crystal	symmetry	case	lab value	method	remark	result
orthorhombic Ag2LiCs3TeS2	No. 63	-	-	HSE06+D3	-	heat of formation -0.9 eV/atom
monoclinic GdLi3I6	No. 12	-	-	DFT-r2SCAN	-	ρ 4.48 g/cm³; ΔE vs. competing phases 28 meV per atom; cohesive energy (E_coh) 3.09 eV/atom
CuAu-ordered Ga2SbAs	-	-	-	r2SCAN+rVV10	-	atomic volume 25 Å³ per atom
Ca2Sn	Pnma	-	band gap 0.9 eV (PbCl2 type), band gap 0.9 eV (298 K, from conductivity slope or optical absorption edge, not stated which)	QSGW with the vertex	-	E_g (QSGW with vertex corrections) 0.40 eV; vertex-corrected QSGW direct band gap 0.40 eV
trigonal ThNa2P2	No. 164	-	-	DFT-r2SCAN	-	total magnetic moment per atom 0.0 Bohr magnetons per atom
orthorhombic RhTiZr	No. 38	-	-	DFT-r2SCAN	-	G-modulus 49 GPa; E 133 GPa
cubic CuKGe	No. 198	-	-	DFT-r2SCAN	-	atomic volume 24 Å³ per atom
hexagonal IrMg2Si	No. 194	-	-	DFT-r2SCAN	-	heat of formation -0.6 eV/atom
ZnHfN2	Pm	interstitial He	-	DFT-r2SCAN	-	E_b of one added He atom -1.43 eV; excess volume of the cell with one added He atom over the pristine cell 3.3 Å3; Δμ_tot of the cell upon incorporation of a single He atom 0.00 Bohr magnetons
HgWSe2	P63/mmc	-	-	r2SCAN+rVV10	-	ρ 10.00 g/cm³; ΔE vs. competing phases 26 meV per atom; cohesive energy (E_coh) 4.07 eV/atom
tetragonal Sn9IrLiK4	No. 107	-	-	DFT-PBEsol	-	heat of formation -0.2 eV/atom
Zr15GeO32	P1	(011) surface	-	DFT-r2SCAN	-	E_surf 1.2 J/m2
Cu6GeMoS8	F-43m	(111) surface	-	DFT-r2SCAN	may be polar	E_surf 0.5 J/m2
rhombohedral beryllium oxide	No. 160	Li-on-Be substitution	-	r2SCAN, against HSE06's band edges	-	dopant acceptor level above the VBM 1.83 eV; ionisation energy of the defect's deepest level with respect to the closer band edge 1.83 eV
tetragonal BeZnMg2Te4	No. 82	Li-on-Mg substitution	-	the study of a defect (r2SCAN, against HSE06's band edges, with one trapped carrier's self-interaction removed)	-	formation energy of the defect with the Fermi level at mid-gap, under growth conditions that favour it -0.29 eV
NaBaBe3As3	P4/nmm	-	-	DFT-HSE06	-	calculated band gap E_g 0.7 eV